Task: estimate the optB88-vdW result for tetragonal ordered AuAl₁.₂₅Ga₀.₇₅ [#111] (P-42m site ordering, fraction of unlike pairs = 58%) (remark: doubtful: it includes the strain energy of another functional's geometry).
Answer: enthalpy of formation -0.37 eV per atom

Q: What does r²SCAN give for tetragonal LaBiAl₂O₆ [#121] (pressurized to 1.5 GPa)?
A: The calculated min. direct gap is 3.167 eV.